* alpha-quartz SiO2 (P3221), B on Si's site next to P on Si's site, charge +1, spin 1/2, about C1 symmetry, nucleus: O with 1 B at 1.46 Å and 1 Si at 1.67 Å, 2.17 Å from the atom with the most spin: HSE isotropic hyperfine parameter a for ¹⁷O -54.2 MHz, A<sub>dip</sub>(¹⁷O) (A∥ = A<sub>iso</sub> + 2A_dip) -71.5 MHz, C<sub>Q</sub>(¹⁷O) 7.66 MHz, η<sub>EFG</sub> 0.59, net unpaired spin inside the atomic Voronoi polyhedron 0.434 electrons, PAW-sphere s spin population of the atom 0.010 electrons
* monoclinic hafnium oxide, cobalt interstitial defect, charge +1, spin 1, about Ci symmetry, nucleus: O with 4 Hf at 2.17 to 2.27 Å, 2.61 Å from the atom with the most spin, mean of 2 alike: HSE isotropic hyperfine parameter a for ¹⁷O -6.74 MHz, A<sub>dip</sub>(¹⁷O) (A∥ = A<sub>iso</sub> + 2A_dip) -1.78 MHz, C<sub>Q</sub>(¹⁷O) 1.14 MHz, η<sub>EFG</sub> 0.88, net unpaired spin inside the atomic Voronoi polyhedron 0.016 electrons, PAW-sphere s spin population of the atom 0.002 electrons